First-principles data

| Formula | Case | Method | Remark | ΔEB(O 1s, initial state) with respect to the pristine-film O average [eV] | Change in the atom's initial-state O 1s binding energy on introducing the defect [eV] |
|---|---|---|---|---|---|
| amorphous Ga-Zn mixed oxide with a molar Ga-to-Zn ratio of 1:2 | O atom (neighbours Ga at 1.78 Å (which has 3 O), Zn at 1.94 Å (4 O), Zn at 2.05 Å (4 O); 2.56 Å from the defect) at an O vacancy (charge +2; the missing O was bonded to 1 Ga and 2 Zn; nearest metals Zn at 2.1 Å, Zn at 2.1 Å, Ga at 2.5 Å, Zn at 2.9 Å and Zn at 3.3 Å) | DFT (r2SCAN) | not checked against measurements; a learned potential made the glass; includes a lasting rearrangement of the glass; without the cell's charged background, about 0.2 eV higher per unit of positive charge; with the core hole its sign may differ | 0.71 | 1.39 |